Calculated properties

Q: What does r2SCAN give for the (11-22) surface of Zr5CdBi3 (space group P63/mcm) (remark: perhaps lowered by a distortion)?
A: The surface formation energy is 1.2 J/m2.

Task: estimate the PBEsol result for NbMo2O6 (space group No. 136).
Answer: ΔH_f -2.2 eV/atom

Q: What does r2SCAN give for a (110)-oriented surface of coloradoite (HgTe)?
A: The surface formation energy is 0.1 J/m2.

Task: estimate the HSE06 result for Pb2MoO5 (space group C2/m).
Answer: calculated E_g (direct) 4.27 eV, D_calc 6.77 g/cm^3 and signed distance to the hull of all other phases (positive above) -16 meV per atom
As measured, it has a density of 7.1 g/cm³ (single crystal).

Task: estimate the LDA result for Sc3RhSi3 (space group No. 62) (compare: mixture).
Answer: V_0 (LDA) 16.28 Å3/atom, formation energy in the local density approximation -1.046 eV/atom and highest LDA on-site magnetic moment 0.00 Bohr magnetons

Task: estimate the r2SCAN result for a (11-22)-oriented surface of Zr5Sb3N (space group No. 193).
Answer: adsorption energy of intact H2 (r²SCAN) -0.45 eV

Q: What does r²SCAN, of the electrons alone, at long wavelengths give for La2Mo2O9 (space group No. 1)?
A: The refraction index is 2.090 and the birefringence is 0.110.

Q: What does r2SCAN give for YPd8 (space group No. 139)?
A: The modulus of rigidity is 48 GPa and the E-modulus is 130 GPa.

Q: What does r2SCAN give for a (0001)-oriented surface of Ti2Ge (space group No. 194)?
A: The surface formation energy is 1.8 J/m2.

Task: estimate the r²SCAN, against HSE06's band edges result for Mo on Ti's site in Ti9SnO20 (space group C2/m).
Answer: donor energy level below the bottom of the conduction band 0.85 eV and deepest defect transition level, from the nearer of the VBM and CBM 1.26 eV

Task: estimate the HSE06 result for hexagonal Ge2Sb2Te5 (space group P-3m1).
Answer: calculated energy gap 0.0 eV
When Ge2Sb2Te5 (P-3m1) is measured, the optical gap is 0.5 eV (hexagonal).

Task: estimate the r2SCAN result for the (201) surface of Hf5C4O (space group C2/m).
Answer: surface formation energy 2.1 J/m2

Task: estimate the r2SCAN result for Ba3ZrRu2O9 (space group No. 194) (remark: the magnetic order is undecided).
Answer: maximum local moment m_max 0.52 Bohr magnetons, magnetization 0.11 T, absolute spin polarisation at the Fermi level 93 % and energy by which FM order is favored over the best competing order -7 meV per magnetic atom

Task: estimate the r²SCANh result for Ca8TiGe7O24 (space group P-1) (no spin).
Answer: calculated energy gap 4.4 eV

Q: What does r2SCAN give for Ni4Ge3Si (space group P21/m)?
A: The atomic volume is 13 Å3/atom.

Q: What does r2SCAN give for a (12-38)-oriented surface of Sc3MgAg4 (space group No. 166)?
A: The surface formation energy is 1.3 J/m2.

Task: estimate the r²SCAN+rVV10 result for Ag2SiTe3 (space group Imm2).
Answer: ΔH_f 0.0 eV/atom

Q: What does r²SCAN+U+rVV10 give for VMo7Br16Cl8 (space group Cm)?
A: The compression modulus is 14 GPa.

Q: What does r2SCAN give for BaNd2CoO5 (space group No. 71) (remark: without LO-TO splitting)?
A: The highest phonon wavenumber at q = 0 (without LO–TO splitting) is 698 1/cm.

Q: What does r2SCAN give for YZrCo7 (space group R-3m)?
A: The D_calc is 7.94 g/cm^3, the signed distance to the hull of all other phases (positive above) is 36 meV per atom, the cohesive energy E_c is 4.89 eV/atom and the N(E_F) is 1.11 per eV per atom.

Task: estimate the r2SCAN result for KRh2Sn (space group No. 194).
Answer: net magnetization 0.0 μB/atom

Q: What does r2SCAN give for a (010)-oriented surface of La2Pd2Ge (space group No. 15)?
A: The surface formation energy is 1.0 J/m2.

Q: What does HSE06 give for paraelectric LiNbO3?
A: The calculated E_g (direct) is 4.05 eV.
As measured, LiNbO3 (R3c) has a smallest direct gap of 3.8 eV (single crystal, optical absorption).

Task: estimate the HSE06 result for CdZn2S3 (space group No. 9).
Answer: ΔH_f -0.9 eV/atom